Cu2Mn3SnP6O24 (space group P1, No. 1) / r²SCAN+U / net moment 0.08 μB per atom
MnTe6O13 (space group R-3, No. 148) / r²SCAN+U / net moment 0.00 μB per atom
CuBiBa2S5 (space group Cmc2_1, No. 36) / r²SCAN+rVV10 / net moment 0.00 μB per atom
Sr6InCrB6O18 (space group R-3, No. 148) / r²SCAN+U / net moment 0.09 μB per atom
PuTlRbSe3 (space group P2_1/m, No. 11) / r²SCAN+rVV10 / net moment 0.00 μB per atom
CoFeTi4S8 (space group P-1) / DFT (r2SCAN) / net moment 0.25 μB per atom
VWFe (space group P4/nmm) / DFT (r2SCAN) / net moment 0.54 μB per atom
GdPtSb (space group F-43m) / DFT (r2SCAN) / net moment 0.00 μB per atom
In2Ir2CoFeTi2 (space group P-4m2, No. 115) / DFT (r2SCAN) / net moment 0.00 μB per atom
GaIrMnNb (space group F-43m, No. 216) / DFT (r2SCAN) / net moment 0.00 μB per atom
Na6Mn2V4O15 (space group P2/c) / r²SCAN+U / net moment 0.37 μB per atom
PuBi2Rb3Te6 (space group C2/m, No. 12) / r²SCAN+rVV10 / net moment 0.00 μB per atom
RuMg3O6 (space group R-3, No. 148) / DFT (r2SCAN) / net moment 0.20 μB per atom
BiTi6Hf (space group Amm2, No. 38) / DFT (r2SCAN) / net moment 0.00 μB per atom
IrLa4AsTe2 (space group P2/m, No. 10) / r²SCAN+rVV10 / net moment 0.07 μB per atom
CeLi2KCl6 (space group R3, No. 146) / r²SCAN+U / net moment 0.10 μB per atom